[HSE06 ΔSCF on r2SCAN geometries] silicon (Si), (S_Si + Se_Si) complex, charge +2, atom: S with 3 Si at 2.28 to 2.29 Å, part of the defect (remark: such values missed their lab check, which had only other elements; one k-point can split like atoms by about 0.3 eV; less sure, as charge may have moved towards the hole): S 2p binding energy minus that of sulfur substituting for silicon in charge state 0 = 0.59 eV
[PBEsol ΔSCF on r2SCAN geometries] wurtzite ZnO (P63mc), Ag on Zn's site next to S on O's site, charge -1, atom: S with 3 Zn at 2.22 to 2.23 Å and 1 Ag at 2.45 Å, part of the defect (remark: such values missed their lab check, which had only other elements): S 2p binding energy minus that of sulfur substituting for oxygen in charge state 0 = -0.64 eV
[HSE06 ΔSCF on r2SCAN geometries] α-quartz silica, (S_O + Hᵢ) complex, charge +1, atom: S with 1 H at 1.37 Å, 2 Si at 2.17 to 2.19 Å and 1 O at 2.80 Å, part of the defect (remark: such values missed their lab check, which had only other elements): S 2p binding energy minus that of sulfur substituting for oxygen in charge state 0 = 3.06 eV
[HSE06 ΔSCF on r2SCAN geometries] tungstenite (tungsten disulfide) (#194), Hᵢ defect, 2H polytype, at the measured lattice, charge -1, atom: S with 3 W at 2.37 to 2.40 Å, 4.4 Å from the defect (remark: such values missed their lab check, which had only other elements): ΔE_B(S 2p) relative to the perfect crystal = -0.49 eV
[r2SCAN ΔSCF] 2H-molybdenum disulphide, (N_S + V_S) complex, 2H polytype, at the measured lattice, charge +1, atom: S with 3 Mo at 2.37 to 2.42 Å, 3.3 Å from the defect (remark: such values missed their lab check, which had only other elements; less sure, as charge may have moved towards the hole): ΔE_B(S 2p) relative to the perfect crystal = 0.47 eV, final-state relaxation contribution to the S 2p BE shift from the perfect-lattice value = -0.04 eV
[HSE06 ΔSCF on r2SCAN geometries] beta-gallium(III) oxide, (S_O + Oᵢ) complex, charge 0, on the O site with 3 Ga at 1.84 to 1.94 Å, atom: S with 1 O at 1.55 Å and 3 Ga at 2.25 to 2.30 Å, part of the defect (remark: such values missed their lab check, which had only other elements): S 2p binding energy minus that of sulfur substituting for oxygen in charge state 0 = 2.57 eV
[PBEsol ΔSCF on r2SCAN geometries] wurtzite GaN (P63mc), S on N's site next to interstitial F, charge 0, atom: S with 4 Ga at 2.17 to 2.33 Å and 1 F at 2.34 Å, part of the defect (remark: such values missed their lab check, which had only other elements): S 2p binding energy minus that of sulfur substituting for nitrogen in charge state +1 = -0.67 eV
[r2SCAN ΔSCF] germanium (Ge), (S_Ge + Oᵢ) complex, at the measured lattice, charge +2, atom: S with 4 Ge at 2.40 to 2.57 Å and 1 O at 2.81 Å, part of the defect (remark: such values missed their lab check, which had only other elements; one k-point can split like atoms by about 0.3 eV; less sure, as charge may have moved towards the hole): S 2p binding energy minus that of sulfur substituting for germanium in charge state 0 = 1.05 eV, final-state screening term in ΔE_B(S 2p) relative to S_Ge(q = 0) = -0.12 eV
[r2SCAN ΔSCF on HSE06+D3(BJ) geometries] amorphous Al₂O₃ on single-layer MoS₂, S atom (bonded to 3 Mo at 2.39 Å; 1.6 Å into the monolayer MoS2 from the interface) in a stack (remark: atoms' shifts narrowly missed their lab check; one small model of the interface): core-level S 2p binding-energy shift (relative to the mean line inside the monolayer MoS2) = 0.00 eV